r2SCAN-D4/SMD//B3LYP-D4 run on the aqueous oxidation of the Si-H bond of Si(OSiH3)3-H (a cluster model of silicon's native oxide) by peracetic acid with HF, 3 further explicit waters, etchant at 1 mol/L, its parts already together, multistep oxidation (remark: this method missed its lab check; the change with temperature is unreliable) finished: log10 of the Eyring rate per bond in s⁻¹ (80 °C, 1 mol/L of preassociated etchant) = 1.4
r2SCAN-D4/SMD//B3LYP-D4 run on Si-Ge bond breaking by HF(aq) in SiGe modeled as a Si(GeH3)(OH)2-GeH3 cluster, 3 further explicit waters, etchant at 1 mol/L, associative path (remark: this method missed its lab check; the change with temperature is unreliable; ωB97M-V's barriers for Ge and SiGe are far above those from measured etch rates) finished: log10 of the Eyring rate per bond in s⁻¹ (80 °C, 1 mol/L of etchant) = 4.5